According to r2SCAN meta-GGA, tetragonal Cu$_2$AuGeSe$_4$ (I$\bar{4}$2m, No. 121) has an unsigned quadrupole coupling constant (QCC) of Au of 100 MHz and a highest nuclear quadrupole resonance frequency of gold of 50.0 MHz. According to r2SCAN meta-GGA, Au-197 Moessbauer spectrometry of trigonal Ba-Pd-Au compound Ba$_6$PdAu (P$\bar{3}$1c, No. 163) has an electric quadrupole splitting at the gold nucleus of 0.20 mm/s, a principal component of the electric field gradient at the gold site of 1.90 ×10²¹ V/m² and a η of the EFG at Au of 0.00. According to r²SCAN+rVV10 with HSE06 band edges, a film of Pnma LaRhO$_3$(100) on Cmc2$_1$ Bi$_2$SiO$_5$(110) (remark: this method missed its lab check) has a CBM of LaRhO$_3$ relative to Bi$_2$SiO$_5$ of -0.13 eV. At the r2SCAN meta-GGA level, tetragonal potassium iridium platinum germanide (KIrPtGe$_2$) (I$\bar{4}$m2, No. 119) shows an unsigned quadrupole coupling constant (QCC) of Ir of 252 MHz, a highest nuclear quadrupole resonance frequency of iridium of 126 MHz, a principal component of the electric field gradient at the platinum site of 22.6 ×10²¹ V/m² and a η of the EFG at Pt of 0.00. According to r²SCAN+rVV10, tetragonal lanthanum gold antimonide (La$_2$Au$_2$Sb) (P4/mbm, No. 127) has a η of the EFG at La of 0.25, a principal component of the electric field gradient at the gold site of 12.4 ×10²¹ V/m² and a η of the EFG at Au of 0.76. At the r2SCAN meta-GGA level, chalcopyrite CuAlS$_2$ (I$\bar{4}$2d, No. 122) (remark: signs depend on the cell's orientation) shows an electronic term of the EO tensor element r$_{41}$ of 0.55 pm/V and an electronic term of the EO tensor element r$_{63}$ of 0.55 pm/V. At the r2SCAN meta-GGA level, trigonal Hg$_3$ZrSe$_2$F$_6$ (P$\bar{3}$m1, No. 164) shows a principal component of the electric field gradient at the mercury site of -57.4 ×10²¹ V/m², a η of the EFG at Hg of 0.20, an unsigned quadrupole coupling constant (QCC) of Hg of 537 MHz and a highest nuclear quadrupole resonance frequency of mercury of 270 MHz. At the r2SCAN meta-GGA level, CoSb on AlN(000-1) shows a specific interface energy γ$_i$ of 2.07 J/m². According to r²SCAN with HSE06 band edges, a boron interstitial in tetragonal LiBO$_2$ (I$\bar{4}$2d, No. 122) (remark: further charges may be stable) has a (+3/+1) level relative to the valence band maximum of 3.54 eV, a (+3/+1) level's depth below the conduction band minimum of 5.67 eV, a (+1/-1) level relative to the valence band maximum of 5.69 eV, a (+1/-1) level's depth below the conduction band minimum of 3.52 eV, a (-1/-2) level relative to the valence band maximum of 7.34 eV and a (-1/-2) level's depth below the conduction band minimum of 1.88 eV. At the r2SCAN meta-GGA level, orthorhombic Zr$_3$CoIr$_2$ZnAl$_2$ (Amm2, No. 38) shows an unsigned quadrupole coupling constant (QCC) of Ir of 753 MHz and a highest nuclear quadrupole resonance frequency of iridium of 378 MHz. According to r2SCAN meta-GGA, a-Cu$_{56}$Y$_{21}$Al$_8$Si$_{15}$ (at.%) (remark: a learned potential made the glass; the density missed its lab check) has a mean coordination by solid-angle shells of 11.450 and a mean bond length by solid-angle shells of 2.791 Å. At the r²SCAN + SOC level, tetragonal Hf-Nb-Fe compound Hf$_3$NbFe$_2$ (P4/mmm, No. 123) shows a magnetocrystalline anisotropy coefficient of -0.22 MJ/m³ and a MCA energy of -0.072 meV per magnetic atom. According to r2SCAN meta-GGA, Au-197 Moessbauer spectrometry of orthorhombic Ta-Au-Zn compound Ta$_2$AuZn (Cmm2, No. 35) has an electric quadrupole splitting at the gold nucleus of -0.95 mm/s, a principal component of the electric field gradient at the gold site of -7.85 ×10²¹ V/m² and a η of the EFG at Au of 0.95. At the revPBE level, tetragonal lanthanum gold antimonide (LaAuSb$_2$) (P4/nmm, No. 129) shows an elastic tensor component C$_{33}$ of 75.4 GPa, an elastic tensor component C$_{44}$ of 27.0 GPa and an elastic tensor component C$_{66}$ of 39.7 GPa. At the r2SCAN meta-GGA level, Au-197 Moessbauer spectrometry of cubic Ti-Au-Zn compound Ti$_6$AuZn (Pm$\bar{3}$, No. 200) shows an electric quadrupole splitting at the gold nucleus of -0.09 mm/s, a principal component of the electric field gradient at the gold site of -0.85 ×10²¹ V/m² and a η of the EFG at Au of 0.11. At the r2SCAN meta-GGA level, MoTi/a-SiO$_2$ (remark: a learned potential made the glass; the effective work function missed its lab check) shows an unrelaxed work of adhesion of 2.571 J/m². According to r2SCAN meta-GGA, orthorhombic Y$_2$Mo$_3$O$_{12}$ (Pbcn, No. 60) has a r.m.s. amplitude of vibration of oxygen parallel to the a axis at 298 K of 0.182 Å, a u$_{rms}$(O) along b at 298 K of 0.185 Å and a root mean square atomic displacement (O, ∥ c, 298 K) of 0.178 Å. According to r²SCAN+rVV10, triclinic sodium silver iridium bromide (NaAg$_2$IrBr$_8$) (P$\bar{1}$, No. 2) has a principal component of the electric field gradient at the silver site of -4.32 ×10²¹ V/m². At the r2SCAN meta-GGA level, hexagonal nickel silicide (Ni$_2$Si) (P$\bar{6}$2m, No. 189) shows an energy of the lowest-lying plasmon of 18.48 eV and a width of the hyperbolic region of 0.00 eV. According to r2SCAN meta-GGA, orthorhombic Sr-Ag-Au compound Sr$_4$Ag$_3$Au (Pmm2, No. 25) has a principal component of the electric field gradient at the gold site of 11.7 ×10²¹ V/m², a η of the EFG at Au of 0.74, an unsigned quadrupole coupling constant (QCC) of Au of 155 MHz and a highest nuclear quadrupole resonance frequency of gold of 84.2 MHz. At the r²SCAN+rVV10 level, a film of I4mm Pb$_2$ZrTiO$_6$(100) [perovskite (110)] on Cmcm InBr(110) shows a work of separation per unit area of 0.52 J/m² and an interfacial dipole energy of -2.16 eV. According to r²SCAN+rVV10 with HSE06 band edges, the fluorine vacancy in monoclinic Nb$_2$OF$_8$ (P2/c, No. 13) (site 4g at 0.46 0.1 0.08, in the growth that favours it most) has a formation energy E$_f$ of the defect with charge 0 for a Fermi level at the top of the valence band of 0.81 eV. At the r²SCAN with HSE06 band edges level, Co on Sc's site in thortveitite (Sc2Si2O7) (C2/m) shows a (-1/-2) level's depth below the conduction band minimum of 0.49 eV. According to GW (G₀W₀@HSE06), orthorhombic Ag$_2$CdSnTe$_2$Se$_2$ (Fmm2, No. 42) has a calculated band gap of 0.7 eV.